Q: What does HSE06 give for one F atom replacing one O atom in a-InGaZnO$_4$ (O site whose first coordination shell was Ga, Ga, Zn and In at 1.86, 1.90, 2.06 and 2.29 Å, respectively) (remark: a learned potential made the glass; not checked against measurements; one site in one model)?
A: The Fermi level, counted upwards from the conduction band minimum, at which the ion takes two electrons and parts into a neutral O vacancy and a distant ion (charge +1) is 0.50 eV.